LAK ΔSCF on r2SCAN geometries gives a Zn atom (neighbours O at 1.95, 2.01 and 2.03 Å; H at 1.61 Å; nearest metal Ga at 2.91 Å; 1.61 Å from the defect) at an O vacancy holding two H (charge 0; as two H on metals; the missing O was bonded to 2 In, 1 Ga and 1 Zn; nearest metals Ga at 2.2 Å, Zn at 2.2 Å, In at 2.2 Å, In at 2.3 Å and In at 3.6 Å) in amorphous indium gallium zinc oxide with an atomic ratio of In:Ga:Zn = 10:1:1 (remark: not checked against measurements; a learned potential made the glass) a Zn 2p XPS binding energy shift vs. the mean over Zn atoms in the defect-free film of 0.22 eV.